## a Si dangling bond (backed by two O and one Si) near the interface of SiO2 on Si(001) (model 2), 0.9 Å into the amorphous SiO2 from interface 1, total charge 0, reaction: Si• + H2 → Si-H + H
HISS results
remark: one path at one site in one model; an end point may not be fully relaxed; the same calculation in HSE06 missed its lab check
formation energy of the initial state from the neutral dangling bond and gas-phase H$_2$: -0.01 eV
saddle-point energy relative to the neutral dangling bond and H$_2$ at infinite separation: 0.81 eV
relative energy of the final state (zero: separated neutral dangling bond and H$_2$ gas molecule): 0.72 eV
E(separated products) − E(separated reactants): 0.71 eV

## interstitial H at the Σ7 (321)[-111] symmetric tilt grain boundary in CsCl-type RuAl, lowest-energy site, one solute atom per 1.00 nm²
r2SCAN results
distance from the H solute to the nearest Ru atom: 1.74 Å
distance from the H solute to the nearest Al atom: 1.93 Å
Bader charge on the H solute atom: -0.43 e
volume of the Voronoi polyhedron around the H solute: 9.4 Å³

## atomic I adsorbed on Ni(111)
RPBE//rev-vdW-DF2 results
remark: the same calculation in rev-vdW-DF2 missed its lab check on binding energies
harmonic-oscillator adsorption free energy at 10 Pa, 200 °C: -1.49 eV
harmonic-oscillator adsorption free energy at 10 Pa, 300 °C: -1.29 eV
harmonic-oscillator adsorption free energy at 10 Pa, 400 °C: -1.08 eV

## a-InGaO (In:Ga = 3:1), O atom (bonded to 1 In and 2 Ga; 2.74 Å from the defect) at interstitial H (charge -1; as a hydroxyl; nearest metals In at 2.6 Å, Ga at 2.8 Å, Ga at 2.8 Å, In at 2.9 Å and Ga at 3.0 Å)
HSE06 on r²SCAN geometries results
remark: such values missed their lab check; a learned potential made the glass; it may ionize in a larger cell; metals trap two of the electrons, and in HSE06 such forms are almost never as stable as charge +1
¹⁷O quadrupole coupling C_Q (eQV_zz/h): -3.97 MHz

## the gas-phase dissociation Ir(CO)(PMe3) → Ir(CO) + PMe3
r²SCAN-D4//ωB97X-D3(BJ) results
remark: not checked against measurements
BDE at 0 K: 2.41 eV

## OH-covered a-InGaZnO$_4$ with 6.9 OH nm⁻², reaction O-H* + O-SiCl3* → (O)2SiCl2* + HCl (later ligand exchange; following O-H* + SiCl4 → O-SiCl3* + HCl; the grafted Si is bonded to one O of the surface), 1.16 nm² surface cell
transition-state theory on rev-vdW-DF2//r²SCAN+rVV10 results
remark: r2SCAN+rVV10 missed its lab check on barriers; may be largely strain; one patch of a glass that a learned potential made
log10[k(100 °C)/s⁻¹]: 3.5
log10[k(200 °C)/s⁻¹]: 5.0
log10[k(300 °C)/s⁻¹]: 6.1
log10[k(400 °C)/s⁻¹]: 6.8

## amorphous organosilicate dielectric (SiCOH) with a CH$_2$ bridge fraction of 0.25 (model composition Si$_{32}$C$_{16}$O$_{48}$H$_{32}$), reaction Si-C + H2O → Si-OH + H-C of one molecule with one Si-C bond, attack on Si bonded to 2 O and 2 C, cleaving one typical 1.87 Å bond to C that carries 2 H and 2 Si, at 108°, 108° and 120° to that bond
r²SCAN+rVV10 results
remark: this method missed its lab check on reaction energies; the glass is a bond-switching model
net reaction energy E$_{rxn}$ (reference: molecule in vacuum and empty glass matrix, negative values favorable): -0.32 eV

## the gas-phase dissociative electron attachment e⁻ + In(NCO) → In + NCO⁻
B2GP-PLYP-D3(BJ)//ωB97X-D3(BJ) results
remark: not checked against measurements
thermodynamic threshold (T = 0 K): 0.73 eV

## O vacancy at the 180° domain wall on (100) in polar orthorhombic (Pca2₁) Hf$_{0.5}$Zr$_{0.5}$O$_2$, with the tetragonal pattern reversed and the polar layers in register, cations ordered in planes that alternate along c, charge +2, defect at (0.25, 0.75, 0.25) of the non-polar parent's cell, 3-fold O site, one defect per 51 Å² of wall
PBEsol on r²SCAN+rVV10 geometries results
remark: not checked against measurements; the wall slides freely from some places; the wall is held partway through a step, so it depends on the defects' spacing; uncorrected for its images' field, which can attract the wall
trapping energy of the defect at the domain wall, positive if attractive: 1.027 eV

## ferroelectric orthorhombic phase of ZrO$_2$ with 6.25% Ge on cation sites, the dopants filling neighbouring cation layers perpendicular to [010] one after another, variable-cell relaxation to zero stress, Zr$_{30}$Ge$_2$O$_{64}$ supercell
r2SCAN results
remark: not checked against measurements
computed energy gap (counting any defect levels): 4.43 eV

## half-Heusler MgNiBi (F-43m)
r²SCAN + Boltzmann transport results
remark: this method missed its lab check
intrinsic (phonon-limited) resistivity ρ at 295 K: 9.95 uOhm cm
intrinsic (phonon-limited) resistivity ρ at 373 K: 12.8 uOhm cm
intrinsic (phonon-limited) resistivity ρ at 673 K: 23.4 uOhm cm

## glassy Ga$_2$O$_3$, O atom (bonded to 4 Ga; to 3 Ga without the defect; 3.09 Å from the defect) at interstitial H (charge -1; as a hydroxyl; nearest metals Ga at 2.6 Å, Ga at 2.6 Å, Ga at 2.8 Å, Ga at 2.8 Å and Ga at 2.9 Å)
r2SCAN results
remark: such values missed their lab check; a learned potential made the glass; metals trap two of the electrons, and in HSE06 such forms are almost never as stable as charge +1; the sign means little, as η is near 1
¹⁷O quadrupole coupling C_Q (eQV_zz/h): 1.96 MHz
η (EFG): 0.94

## cubic aluminum arsenide (F-43m), glide on (111) with slip vector 1/2[1-10], shuffle-set slip, 10×10²⁰ valence-band holes per cubic centimeter
HSE06 on r²SCAN geometries results
remark: not checked against measurements
unstable stacking fault energy γ$_{usf}$ with relaxation only normal to the slip plane: 1144 mJ/m²

## aqueous equilibrium [Fe(H2O)6]³⁺ + C10H12N2O8⁴⁻ ⇌ [Fe(C10H12N2O8)(H2O)]⁻ + 5 H2O, ligand, in any protonation state: ethylenediaminetetraacetate
PBE0-D3(BJ)/SMD//B3LYP-D4 with no outer waters results
remark: the same calculation in ωB97M-V/SMD missed its lab check; the method's mean absolute error on like measurements is 8.8 log units; a ligand is largely a radical, so the oxidation state is only formal
log K for binding at 25 °C: 72.6

## In-Ga-Zn oxide (amorphous, 4:2:3 metal atomic ratio), O atom (of a hydroxyl; neighbours In at 2.08 Å (which has 6 O), In at 2.18 Å (5 O), Zn at 2.27 Å (5 O); H at 1.010 Å; 1.01 Å from the defect) at interstitial H (charge +1; as a hydroxyl; nearest metals Zn at 2.5 Å, Zn at 2.5 Å, In at 2.5 Å, Ga at 2.8 Å and Ga at 2.8 Å), broadening width 1 eV, energies corrected to reproduce the experimental peak in ZnO
LAK with a full core hole on r²SCAN geometries results
remark: not checked against measurements; a learned potential made the glass
O K-edge XAS peak cross-section (1st of 3 peaks): 0.54 Mb
X-ray absorption cross-section σ at the 2nd of 3 O K-edge peaks: 0.70 Mb
σ$_{abs}$ at the 3rd of 3 O K-edge peaks: 1.11 Mb

## β-Si3N4 (P63/m), Mn on Si's site, charge -1, spin 2, about Cs symmetry, nucleus: Si with 4 N at 1.70 to 1.74 Å, 2.99 Å from the atom with the most spin
PBEsol on HSE06 geometries results
N↑ − N↓ in the atom's Voronoi cell: 0.011 electrons

## COS on mono-H-terminated Si(100)-(2×1), both dimer atoms carrying one H each, molecularly adsorbed at 0.85 per nm²
r²SCAN+rVV10 results
remark: at best metastable, as a reacted form is lower in r2SCAN+rVV10
shortest nonbonded O···Si distance between adsorbate O and surface Si: 3.48 Å
largest change in S–C bond distance upon adsorption: -0.002 Å
largest change in C–O bond distance upon adsorption: 0.001 Å

## a-InZnO (In:Zn = 1:2), O atom (bonded to 1 In and 3 Zn; 3.32 Å from the defect) at interstitial H (charge -1; as a hydroxyl; nearest metals In at 2.6 Å, Zn at 2.7 Å, In at 2.8 Å, Zn at 2.8 Å and Zn at 2.9 Å)
r2SCAN results
remark: such values missed their lab check; a learned potential made the glass; metals trap two of the electrons, and in HSE06 such forms are almost never as stable as charge +1; includes a lasting rearrangement of the glass
¹⁷O quadrupole coupling C_Q (eQV_zz/h): -3.62 MHz
η (EFG): 0.78

## monoclinic (P21/c) ZrO2 with Mg on 3.12% of the cation sites and compensating vacancies on 1.56% of the O sites, clamped to the polar phase's (111) plane at +1% biaxial strain, in its own lowest orientation, one quasi-random Zr31MgO63 cell
r2SCAN results
remark: not checked against measurements; the monoclinic phase is strongly distorted
energy relative to the polar orthorhombic Pca2_1 film: 23.1 meV per formula unit

## layered hexagonal phase of Ga$_{0.75}$Sc$_{0.25}$N with a gadolinium cation fraction of 4.17%, constrained to stay flat, fully relaxed Ga$_{34}$Sc$_{12}$Gd$_2$N$_{48}$ supercell, one special quasi-random structure
PBEsol results
remark: the same calculation in HSE06 missed its lab check; 4f levels left out
computed energy gap (counting any defect levels): 1.41 eV

## orthorhombic ZrIr (Cmcm), (101) surface orientation, in-plane transport direction orthogonal to [10-1], no grain boundaries, purely diffuse surface scattering
r²SCAN + a Boltzmann size-effect model results
remark: not checked against measurements; its bulk resistivity comes from a calculation that missed its lab check
ρ$_{film}$ (5 nm, 295 K): 95.8 uOhm cm
ρ$_{film}$ (10 nm, 295 K): 70.9 uOhm cm
ρ$_{film}$ (20 nm, 295 K): 56.6 uOhm cm

## Mo(110)-(2×1)-O (θ = 1/2, 3-fold hollow sites), C atom (in C11H13Hf; bonded to H, 2 C and Hf; one of 10 alike) of reacted HfCp2Me2 (split into C11H13Hf (on O) and CH3 (on Mo)), adsorbed at an areal density of 0.89/nm²
r²SCAN ΔSCF on r²SCAN+rVV10 geometries results
remark: its lab check passed, but had no case like this; other products may be lower
carbon 1s electron binding energy below the Fermi level after calibration against a single experimental peak: 284.60 eV

## the gas-phase ion-pair formation e⁻ + SbCl2(OEt) → SbCl2⁻ + OEt⁺ (rearranged) + e⁻
B2GP-PLYP-D3(BJ)//ωB97X-D3(BJ) results
remark: not checked against measurements; a ground state's spin is unsure
thermodynamic threshold (T = 0 K): 7.64 eV

## CaHg3 (P63/mmc), r2SCAN structure
PBEsol results
average Fermi velocity: 8.97 ×10⁵ m/s

## the gas-phase dissociation SiHMe⁺ → SiH⁺ + CH3
ωB97M-V//ωB97X-D3(BJ) results
remark: not checked against measurements
0 K dissociation energy: 2.62 eV

## inverse perovskite TlCa3N, relaxed using the r2SCAN functional
r2SCAN results
average Fermi velocity: 5.02 ×10⁵ m/s

## silicon nitride wet-etch step in which aqueous H$_3$O⁺ breaks the Si-N bond of the model cluster Si(OH)$_3$-NH$_2$ by acid hydrolysis, with 3 extra explicit water molecules and 1 M etchant, via an associative route
ωB97M-V/SMD//B3LYP-D4 results
remark: this method missed its lab check; in ωB97M-V/SMD it lies below a neighboring minimum, so is no barrier from that side
relative Gibbs energy of TS2 (hydrogen transfer, 25 °C, separated reactants as zero): -3.0 kJ/mol

## Zn$_{0.67}$Mg$_{0.33}$O in the flat-layer P6_3/mmc-type hexagonal structure (planarity imposed), cation sites 2.08% occupied by Sn and 2.08% vacant for charge neutrality, fully relaxed Zn$_{30}$Mg$_{16}$SnO$_{48}$ supercell, one special quasi-random structure
PBEsol results
remark: not checked against measurements
unit-cell parameter a: 3.445 Å
c-axis lattice parameter: 4.393 Å

## a-GaZnO (Ga:Zn = 1:5), 11 O atoms (those within 4 Å of the defect) at an O vacancy (charge +2; the missing O was bonded to 1 Ga and 2 Zn; nearest metals Zn at 2.0 Å, Ga at 2.0 Å, Zn at 2.5 Å, Zn at 3.2 Å and Ga at 3.2 Å)
r2SCAN results
remark: not checked against measurements; a learned potential made the glass; without the cell's charged background, about 0.2 eV higher per unit of positive charge
initial-state ⟨E$_B$(defect) − E$_B$(no defect)⟩ for the O 1s level of the same atoms: 0.35 eV

## 4-atom Sn cluster on TiN(111) capped by 1 ML NH occupying the N sites of the following layer, no reaction with the surface
PBEsol results
remark: the same calculation in r2SCAN+rVV10 missed its lab check; a lower flat form between the capping groups may have been missed; an idealized termination
energy of the heaped or upright form less the flat-lying form: -0.13 eV

## Au cluster (n = 4) deposited on α-cristobalite SiO$_2$(101) with 4.9 Q³ (single) silanols per nm², no reaction with the surface
HSE06+D3(BJ)//r²SCAN+rVV10 results
remark: the same calculation in r2SCAN+rVV10 missed its lab check; may include a change of the surface itself
energy of the heaped or upright form less the flat-lying form: -0.21 eV

## CH$_3$CH$_2$CH$_2$* → CH$_3$CH$_2$CH* + H* on Si-terminated HfSi(210) (b < c < a)
rev-vdW-DF2 results
remark: not checked against measurements
Δ$_r$E for separately adsorbed species: -0.39 eV